First-principles data

r2SCAN+rVV10 run on As2 Sb1 Sn3 [Fmm2, No. 42] finished: mean Bader charge (Sn) = 0.59 e, mean Bader charge (Sb) = -0.33 e, mean Bader charge (As) = -0.72 e
r²SCAN run on Ag5 Cl5 F2 [C2/m, No. 12] finished: mean Bader charge (Ag) = 0.79 e, mean Bader charge (Cl) = -0.49 e, mean Bader charge (F) = -0.75 e